{"compound": "SnInSe", "space_group": "I4/mmm", "method": "r2SCAN+rVV10", "width of hyperbolic range [eV]": 0.00, "mean interband ε2 from 800 to 2500 nm": 25}
{"compound": "Pt6Sr2BAs", "space_group": "I4mm", "method": "r²SCAN", "width of hyperbolic range [eV]": 0.00, "mean interband ε2 from 800 to 2500 nm": 31}
{"compound": "Sc5Pd4Al", "space_group": "P4/mmm", "method": "r²SCAN", "width of hyperbolic range [eV]": 0.00, "mean interband ε2 from 800 to 2500 nm": 27}
{"compound": "dhcp palladium", "space_group": "P6_3/mmc", "method": "r²SCAN", "width of hyperbolic range [eV]": 0.00, "mean interband ε2 from 800 to 2500 nm": 49}
{"compound": "Al3Pt4Y", "space_group": "R-3m", "method": "r²SCAN", "width of hyperbolic range [eV]": 0.00, "mean interband ε2 from 800 to 2500 nm": 38}
{"compound": "CuPt5Mg4", "space_group": "P4/mmm", "method": "r²SCAN", "width of hyperbolic range [eV]": 0.00, "mean interband ε2 from 800 to 2500 nm": 21}
{"compound": "Hf2TaAu", "space_group": "P4/mmm", "method": "r²SCAN", "width of hyperbolic range [eV]": 0.00, "mean interband ε2 from 800 to 2500 nm": 38}
{"compound": "Pd3Ru3V2", "space_group": "Pmmm", "method": "r²SCAN", "width of hyperbolic range [eV]": 0.00, "mean interband ε2 from 800 to 2500 nm": 75}
{"compound": "V6WRh", "space_group": "Cmmm", "method": "r²SCAN", "width of hyperbolic range [eV]": 0.00, "mean interband ε2 from 800 to 2500 nm": 60}
{"compound": "ZnCuTe2", "space_group": "I-42d", "method": "r2SCAN+rVV10", "width of hyperbolic range [eV]": 0.00, "mean interband ε2 from 800 to 2500 nm": 11}
{"compound": "NiCo2La4", "space_group": "I-42d", "method": "r²SCAN", "width of hyperbolic range [eV]": 0.00, "mean interband ε2 from 800 to 2500 nm": 51}
{"compound": "Sn4PdNi3Sr2", "space_group": "P-4m2", "method": "r²SCAN", "width of hyperbolic range [eV]": 0.00, "mean interband ε2 from 800 to 2500 nm": 38}
{"compound": "AlZn2Ba2", "space_group": "C2/m", "method": "r²SCAN", "width of hyperbolic range [eV]": 0.00, "mean interband ε2 from 800 to 2500 nm": 28}
{"compound": "BiGa3In", "space_group": "C2/m", "method": "r²SCAN", "width of hyperbolic range [eV]": 0.00, "mean interband ε2 from 800 to 2500 nm": 105}
{"compound": "Al3YLa2", "space_group": "Cmmm", "method": "r²SCAN", "width of hyperbolic range [eV]": 0.00, "mean interband ε2 from 800 to 2500 nm": 32}
{"compound": "Zr5Sc3", "space_group": "Cmmm", "method": "r²SCAN", "width of hyperbolic range [eV]": 0.00, "mean interband ε2 from 800 to 2500 nm": 45}
{"compound": "Ga4Pt6Ca", "space_group": "P-6m2", "method": "r²SCAN", "width of hyperbolic range [eV]": 0.00, "mean interband ε2 from 800 to 2500 nm": 40}
{"compound": "LaAuIn", "space_group": "P-62m", "method": "r²SCAN", "width of hyperbolic range [eV]": 0.00, "mean interband ε2 from 800 to 2500 nm": 37}
{"compound": "Y2S", "space_group": "P-3m1", "method": "r2SCAN+rVV10", "width of hyperbolic range [eV]": 0.00, "mean interband ε2 from 800 to 2500 nm": 32}
{"compound": "LaPt3P", "space_group": "I4mm", "method": "r²SCAN", "width of hyperbolic range [eV]": 0.00, "mean interband ε2 from 800 to 2500 nm": 34}
{"compound": "Ni6Nb4Ta3", "space_group": "R-3m", "method": "r²SCAN", "width of hyperbolic range [eV]": 0.00, "mean interband ε2 from 800 to 2500 nm": 66}
{"compound": "Ni5Sc2B4", "space_group": "C2", "method": "r²SCAN", "width of hyperbolic range [eV]": 0.00, "mean interband ε2 from 800 to 2500 nm": 35}
{"compound": "Sr3BO5", "space_group": "I4/mcm", "method": "r²SCAN", "width of hyperbolic range [eV]": 0.00, "mean interband ε2 from 800 to 2500 nm": 2.4}
{"compound": "Sc2GeTe", "space_group": "R3m", "method": "r²SCAN", "width of hyperbolic range [eV]": 0.00, "mean interband ε2 from 800 to 2500 nm": 13}